Simulation summary

At the LDA level, a 2D slab of Hf₃TaS₃Se₅ (space group No. 6) (1 layer) shows a density of states within about 0.2 eV of the Fermi level of 0.297 states/eV per atom.
At the PBE level, the (100) surface of PtCuAl4 (space group I422) (9.1 Å film) (remark: doubtful) shows a density of states within about 0.2 eV of the Fermi level of 0.342 states/eV per atom.
At the PBE level, a (111) surface slab of Al₃Co intermetallic (about 11 Å thick) shows a density of states within about 0.2 eV of the Fermi level of 0.470 states/eV per atom.
According to LDA, a 2D slab of Hf₃S₂Se₂Te₂ (space group No. 12) (1 layer) (remark: doubtful) has a density of states within about 0.2 eV of the Fermi level of 0.152 states/eV per atom.
At the optB88-vdW level, the (100) surface plane of calcium palladium germanide CaPd₂Ge₂ (space group No. 139) (4.4 Å film) shows a density of states within about 0.2 eV of the Fermi level of 0.659 states/eV per atom.
At the PBEsol level, the (100) surface of Li2Sn5 (space group P4/mbm) (10.2 Å film) shows a density of states within about 0.2 eV of the Fermi level of 0.431 states/eV per atom.
At the LDA level, the (110) surface of MgIr2Si (space group Fm-3m) (8.4 Å film) shows a density of states within about 0.2 eV of the Fermi level of 0.499 states/eV per atom.
At the r²SCAN level, the (0001) surface plane of lithium silver phosphide Li₂AgP (space group No. 194) (15.3 Å film) shows a density of states within about 0.2 eV of the Fermi level of 0.053 states/eV per atom.